DFT results

Calculations on the reaction Rh(hfac)(CO)2* → Rh(CO)2* + hfac* on Rh(111) precovered with 4.5 C2H5 per nm² (1.57 nm² cell, hfac: hexafluoroacetylacetonate) with rev-vdW-DF2 yield a length of the breaking Rh-O bond in the transition state of 2.80 Å, a TS imaginary mode frequency with a frozen slab (absolute value) of 54 cm^-1, a q_ads(TS), net Bader charge of -1.12 e and a zero-point vibrational energy correction to the forward reaction barrier of -0.07 eV.